LDA run on tetragonal (P42/nmc) ZrO2 with Fe on 18.8% of the cation sites and compensating vacancies on 4.69% of the O sites, stress-free, one quasi-random Zr26Fe6O61 cell (remark: not checked against measurements; the gap is narrow, which makes responses unsure) finished: ε_∞ (mean) = 6.04
harmonic transition-state theory on rev-vdW-DF2 run on reaction Si2H6* + I* → SiH3SiH2* + HI* on Si-terminated ZrSi2(021) (axes c < a < b) (remark: this method missed its lab check on barriers; a pose with a barely broken bond is lower; the path may rise further; only an estimate, as no saddle converged) finished: 200 °C forward rate constant per site at unit coverages, log10(k/s⁻¹) = 2.0, 300 °C forward rate constant per site at unit coverages, log10(k/s⁻¹) = 3.8, 400 °C forward rate constant per site at unit coverages, log10(k/s⁻¹) = 5.1